First-principles data

crystal	symmetry	case	method	remark	electron effective mass m* [m₀]
Ag3SBr	R3	on the lattice of Ag3SI	r2SCAN meta-GGA	-	0.21
SnSi4Ge5	I-4	+2% uniaxial strain along [100], other dimensions held	GLLB-SC	-	0.28
ordered AlAs0.25P0.25Sb0.5	Fmm2	-	DFT (PBE)	doubtful	0.26
CsCl-type CsH	Pm-3m	-	DFT (PBE)	-	0.38
m-HfO2	-	-	DFT (PBEsol)	-	1.26
PbGeO2	Pnma	on the lattice of CdGeO2	rev-vdW-DF2	-	0.40
ZnV2O6	C2	+1.5% uniaxial strain along [001]	DFT (PBE)	-	3.18
La8N4O3Se3	Pm	-	DFT (PBEsol)	-	0.85
Ba3SnTi2O9	P4/mmm	+1.6% uniaxial strain along [001], other dimensions held	DFT (PBE)	-	0.67
K5CuS3	P-62m	-	r2SCAN meta-GGA	-	0.34
wolframite InNbO4	-	+1.8% shear strain between [001] and [010]	DFT (PBE)	-	1.14
HfZrO4	Pc	at 7.5 GPa	DFT (PBEsol)	-	1.46
Pb3HfTi2O9	Cmmm	-	DFT (PBEsol)	-	0.71
h-BN	P63/mmc	+5.4% shear strain between [1-100] and [11-20]	DFT-LDA	-	0.52
Pb2CdF6	I4/mmm	-	r²SCAN+rVV10	-	0.48
Tl2Y2S3O	Pm	-	r²SCAN+rVV10	-	0.63
Al3Sb2As	P3m1	-	r2SCAN meta-GGA	-	0.12
beta-Ge3N4	-	-	DFT (PBE)	-	0.23
AuBiCl4	C2/m	-	optB88-vdW	-	0.72
ordered AlP0.5As0.5	Cm	+0.8% biaxial strain in the (001) plane	DFT (PBE)	doubtful	0.33
ordered Hf0.5Zr0.5SiO4	Pm	on the lattice of HfZrTi2O8	DFT (PBE)	doubtful	0.82
Zn4S3O	Cm	-1.2% biaxial strain in the (010) plane	PBE+D3(BJ)	-	0.18
Ga3Al3NAs5	Pmm2	-	DFT (PBE)	doubtful	0.20
ordered PbS0.25Se0.75	Pmm2	-	GLLB-SC	doubtful	0.18